Computed values

tetragonal Pt2Co3Mn3 [P4mm], Au substituting for Pt (next to 8 Co and 4 Mn), 12.5% Au / PBE (remark: not the ground state) / lattice constant a 3.790 Å / lattice constant c 7.485 Å / mean distance from the doped site to its 12 nearest neighbours 2.659 Å / change in volume per atom 0.548 %
monoclinic NbTaO5 [Pm], Hf substituting for Ta, 1 in 4 / PW91 (remark: doubtful) / net spin moment of the cell 0.020 μB / largest spin moment on one atom 0.003 μB
TiNbC2 [P4/mmm] / r²SCAN / shear modulus (Hill average) 218.3 GPa / Young's modulus (Hill average) 523.4 GPa / Poisson's ratio (Hill average) 0.199 / longitudinal speed of sound in a polycrystal 9.545 km/s / transverse speed of sound in a polycrystal 5.853 km/s / elastic Debye temperature 872.0 K
rhombohedral Al5Ni2 [R-3m], (11-20) face, 4.3 Å film / PET-OMat-S (machine-learned potential) / surface energy 1.33 J/m2
cubic WNiSrBaO6 [F-43m] / r²SCAN / largest spin moment on one atom 1.714 μB
orthorhombic WP2, (010) face, 16.7 Å film / PBE (remark: doubtful: it includes the strain energy of another functional's geometry) / surface energy 1.41 J/m2
alpha-MoSi2 [I4/mmm], (001) surface, 3.9 Å film / PET-OMat-S (machine-learned potential) / surface energy 2.17 J/m2
alpha-CdSO4, (100) face, 6.6 Å film / HSE06 / electron affinity 4.18 eV